Computed values

With r2SCAN molecular dynamics, we obtain for one impact of a neutral 15 eV Ar atom on Si(100)-(2×1), with one Cl on each dimer atom (incident along the normal, aimed at a point 0.1 Å from the highest Si atom, on a line that passes 0.75 Å from Cl 1.9 Å above the top and 0.10 Å from Si at the top, slab at 0 K, depths below the host's highest atom, negative above it) (remark: one trajectory, not a mean) a kinetic energy of the projectile (at 58 fs) of 1.66 eV, a kinetic energy of the projectile (at 99.9 fs) of 0.18 eV, a kinetic energy of the projectile (at 183.9 fs) of 0.14 eV, a kinetic energy of the projectile (at 267.9 fs) of 0.15 eV, a kinetic energy of the projectile (at 351.9 fs) of 0.16 eV and a kinetic energy of the projectile (at 435.9 fs) of 0.15 eV.
Calculations on one impact of a neutral 6.8 eV Xe atom on bare Pt(111) (incident at 30° from the normal, on a line that passes 0.41 Å from Pt at the top and 0.81 Å from Pt 2.3 Å below the top, slab at 0 K, depths below the host's highest atom, negative above it) with r2SCAN molecular dynamics (remark: one trajectory, not a mean) yield a kinetic energy of the projectile (at 1.3 fs) of 6.85 eV, a kinetic energy of the projectile (at 24 fs) of 6.90 eV, a kinetic energy of the projectile (at 44.4 fs) of 6.89 eV, a kinetic energy of the projectile (at 65 fs) of 6.61 eV, a kinetic energy of the projectile (at 86.5 fs) of 4.83 eV and a kinetic energy of the projectile (at 101.9 fs) of 1.20 eV.
Calculations on one impact of a neutral 48 eV Ar atom on (0001)-oriented graphite (normal incidence, aimed 0.1 Å from the center of the widest gap in the top layer, impact parameters 1.32 and 1.36 Å to two top-layer C atoms, slab temperature 0 K, depth measured from the topmost host atom (negative above it)) with r2SCAN molecular dynamics (remark: one trajectory, not a mean) yield a kinetic energy of the projectile (at 0.9 fs) of 48.02 eV, a kinetic energy of the projectile (at 5.1 fs) of 47.53 eV, a kinetic energy of the projectile (at 9.5 fs) of 44.07 eV, a kinetic energy of the projectile (at 14.2 fs) of 30.72 eV, a kinetic energy of the projectile (at 16.4 fs) of 22.17 eV and a kinetic energy of the projectile (at 22.6 fs) of 6.19 eV.
Calculations on one impact of a neutral 15 eV He atom on clean (100) surface of tungsten (normal impact, in-plane distance from the aim point 1.45 Å for outermost-layer W and 1.35 Å for W at depth 1.5 Å, sample at 0 K, depths referenced to the topmost host atom, negative outward) with r2SCAN molecular dynamics (remark: one trajectory, not a mean) yield a kinetic energy of the projectile (at 0.5 fs) of 14.96 eV, a kinetic energy of the projectile (at 2.9 fs) of 14.85 eV, a kinetic energy of the projectile (at 5.3 fs) of 14.60 eV, a kinetic energy of the projectile (at 7.8 fs) of 14.00 eV, a kinetic energy of the projectile (at 10.4 fs) of 12.17 eV and a kinetic energy of the projectile (at 13.2 fs) of 10.13 eV.